Al4CO4 (aluminium tetraoxycarbide) [#36]
functional: DD-RSH-CAM
calculated bandgap energy: 6.74 eV

YbPdAg4 [#216]
functional: GGA-PBEsol
wavenumber of the lowest-lying optical phonon at the Brillouin zone centre (negative if imaginary): 35.83 cm⁻¹

CsNa2RhCl6 [#148], on the lattice of CsAg2RhCl6
functional: GGA-PBEsol
wavenumber of the lowest-lying optical phonon at the Brillouin zone centre (negative if imaginary): 43.78 cm⁻¹
⟨ε_∞⟩: 2.872
orientationally averaged refractive index in the long-wavelength limit: 1.695
double refraction (n_e − n_o): -0.084

In2GaAlSe4 [C2]
functional: GGA-PBEsol
V/N: 26.8 Å³ per atom

SrBiBO4 [#12]
functional: GGA-PBEsol
remark: without LO-TO splitting
maximum zone-center phonon frequency (no LO-TO splitting): 1295 cm⁻¹

PbAlBHfSe6 [#146]
functional: HSE06
calculated bandgap energy: 2.10 eV

CsLiSnF6 [P312]
functional: r²SCAN
wavenumber of the lowest-lying optical phonon at the Brillouin zone centre (negative if imaginary): 48.84 cm⁻¹
⟨ε_∞⟩: 1.943
orientationally averaged refractive index in the long-wavelength limit: 1.394
double refraction (n_e − n_o): 0.002

In4BAs3Sb2 [#160]
functional: SG4
V/N: 27.6 Å³ per atom

Ba3Y4O9 [#148]
functional: r²SCAN
wavenumber of the lowest-lying optical phonon at the Brillouin zone centre (negative if imaginary): -133.8 cm⁻¹
⟨ε_∞⟩: 3.910
orientationally averaged refractive index in the long-wavelength limit: 1.977
double refraction (n_e − n_o): 0.029

TaTiZnGa [#119]
functional: GGA-PBEsol
single-crystal elastic constant C13: 126.7 GPa
single-crystal elastic constant C33: 196.2 GPa
single-crystal elastic constant C44: 125.7 GPa
direction-averaged Drude plasma frequency: 4.672 eV
intraband plasma frequency ω_p (E ∥ ab): 5.226 eV
Drude plasma frequency for light polarized along c: 3.296 eV

Ta2CO [P4/mmm]
functional: HSE06
DOS within ~0.2 eV of E_F: 0.342 states/eV per atom
⟨v_F⟩: 7.779 10⁵ m/s
single-crystal elastic constant C11: 406.4 GPa
single-crystal elastic constant C12: 442.6 GPa
single-crystal elastic constant C13: 98.07 GPa
single-crystal elastic constant C33: 801.2 GPa

MgAl2Si2 [#164]
functional: vdW-DF-cx
remark: doubtful: it includes the strain energy of another functional's geometry
heat of formation: -0.02 eV/atom